Calculated properties

methylated amorphous SiO2 (a model of SiOCH), with 2.8 Si-CH3 and 1.4 OH per nm², reaction O-H* + benzaldehyde → O-(benzaldehyde·H)*, 1.45 nm² cell, gas at 10 Pa / transition-state theory on HSE06-D3(BJ)//r2SCAN+rVV10 (remark: r2SCAN+rVV10 missed its lab check on sticking probabilities; a lower, reacted state exists; one patch of a glass that a learned potential made; the slab may have a lower form) / E<sub>a</sub>(from adsorbed state, 250 °C) in the Arrhenius rate law 1.66 eV / log10(k/s⁻¹) from the adsorbed state at 250 °C -3.8 / log10(k<sub>rev</sub>/s⁻¹) at 250 °C -0.6 / log10(r<sub>fwd</sub> / s⁻¹) per site at 250 °C, reverse reaction neglected -9.3